Simulation summary

We ran PBE0-D3(BJ)//ωB97X-D3(BJ) on the gas-phase ligand-exchange reaction TaF5 + SiH2I2 → TaF4I + SiH2FI (remark: not checked against measurements) and found that its singlet TS enthalpy relative to isolated reactants (T = 298 K) is 43.4 kJ/mol.

When the gas-phase reaction Si(CH3)3(N(C(CH3)(NCH3))(CH3)) → CH3NC(CH3)NCH2 + SiH(CH3)3 is calculated with r²SCAN+rVV10//PBE0-D3(BJ) (remark: the same calculation in ωB97M-V missed its lab check on main-group barriers), the activation enthalpy at 298 K (one step) is 290.0 kJ/mol.

When the gas-phase ligand exchange TaBr5 + SiH3N(CH3)2 → Ta(N(CH3)2)Br4 + SiH3Br is calculated with ωB97M-V//ωB97X-D3(BJ) (remark: not checked against measurements), the singlet TS enthalpy relative to isolated reactants (T = 298 K) is 13.6 kJ/mol.

When the protolytic elimination of H2 from RhH(CO)4 + HI to form RhI(CO)4 in the gas phase is calculated with CCSD(T)//ωB97X-D3(BJ) (remark: the same calculation in ωB97M-V missed its lab check on activation energies; its basis overbinds saddles with such heavy atoms, so the barrier is probably too low), the singlet TS enthalpy relative to isolated reactants (T = 298 K) is 115.6 kJ/mol.

When the gas-phase oxidative addition Rh(MeCp) + NH3 → RhH(MeCp)(NH2) is calculated with PW6B95-D3(BJ)//ωB97X-D3(BJ) (remark: the same calculation in ωB97M-V missed its lab check on activation energies), the singlet TS enthalpy relative to isolated reactants (T = 298 K) is 21.9 kJ/mol.

When the gas-phase reaction Ti(NEtMe)4 + H2 → TiH(NEtMe)3 + HNEtMe is calculated with ωB97M-V//PBE0-D3(BJ) (remark: not checked against measurements), the single-step enthalpy barrier at 298 K from separated reactants is 118.3 kJ/mol, the ΔG‡ (298 K, 1 bar), one step, relative to separated reactants is 161 kJ/mol, the ΔG‡ (500 K, 1 bar), one step, relative to separated reactants is 189 kJ/mol and the ΔG‡ (700 K, 1 bar), one step, relative to separated reactants is 218 kJ/mol.

When the formation of SiHCl2 and CH3Cl from SiHCl3 and CH3 via gas-phase abstraction is calculated with PW6B95-D3(BJ)//ωB97X-D3(BJ) (remark: the same calculation in ωB97M-V missed its lab check on activation energies), the activation enthalpy ΔH‡ at 298 K for the doublet pathway from isolated reactants is 120.0 kJ/mol.

We ran ωB97M-V//PBE0-D3(BJ) on the gas-phase reaction GeH3(OMe) → GeH2 + MeOH (remark: not checked against measurements) and found that its enthalpy of activation at 298 K (one step) is 233.5 kJ/mol, its Δ‡G (one step, 298 K, 1 bar) is 232 kJ/mol, its Δ‡G (one step, 500 K, 1 bar) is 232 kJ/mol and its Δ‡G (one step, 700 K, 1 bar) is 231 kJ/mol.